GGA-PBEsol gives AlTl2Mn5 (I4/mmm, No. 139) (remark: not the ground state) a polycrystalline shear wave velocity of 2.247 km s⁻¹ and a Debye characteristic temperature from elastic data of 307.5 K.
GGA-PBEsol gives Ga4Fe3Mn (P4/mmm, No. 123) a polycrystalline shear wave velocity of 3.124 km s⁻¹ and a Debye characteristic temperature from elastic data of 455.9 K.
PET-OMat-S (machine-learned potential) predicts that Zn3MgSr4Ge4 (C2/c, No. 15) has a polycrystalline shear wave velocity of 2.451 km s⁻¹ and a Debye characteristic temperature from elastic data of 272.8 K.
PET-OMat-S (machine-learned potential) gives Li2NaCs2Br5 (P-1, No. 2) a polycrystalline shear wave velocity of 1.106 km s⁻¹ and a Debye characteristic temperature from elastic data of 110.6 K.
PET-MAD-S 1.6 (machine-learned potential) gives AlAgGeS4 (C2, No. 5) a polycrystalline shear wave velocity of 2.236 km s⁻¹ and a Debye characteristic temperature from elastic data of 262.7 K.
r²SCAN predicts that NiPt4Fe5 (P4/mmm, No. 123) has a polycrystalline shear wave velocity of 2.508 km s⁻¹ and a Debye characteristic temperature from elastic data of 352.0 K.
GGA-PBEsol predicts that GaInZnSe2Te2 (C2, No. 5) has a polycrystalline shear wave velocity of 1.863 km s⁻¹ and a Debye characteristic temperature from elastic data of 202.2 K.
SevenNet-l3i5 (machine-learned potential) gives GaHg2CuS4 (Ama2, No. 40) a polycrystalline shear wave velocity of 1.809 km s⁻¹ and a Debye characteristic temperature from elastic data of 213.8 K.
PET-OMat-S (machine-learned potential) predicts that PtPdFeMg (Pmma, No. 51) (Pmma order with 75% unlike pairs) has a polycrystalline shear wave velocity of 2.284 km s⁻¹ and a Debye characteristic temperature from elastic data of 308.9 K.
GGA-PBEsol predicts that VMn3Ag3Te8 (R-3m, No. 166) has a polycrystalline shear wave velocity of 1.613 km s⁻¹ and a Debye characteristic temperature from elastic data of 187.1 K.
PET-OMat-S (machine-learned potential) predicts that RuTi6TeSe (P-62m, No. 189) has a polycrystalline shear wave velocity of 2.752 km s⁻¹ and a Debye characteristic temperature from elastic data of 355.9 K.
MACE-MPA-0 (machine-learned potential) predicts that InScGe2O7 (C2/m) (C2 order with 67% unlike pairs) has a polycrystalline shear wave velocity of 3.248 km s⁻¹ and a Debye characteristic temperature from elastic data of 459.0 K.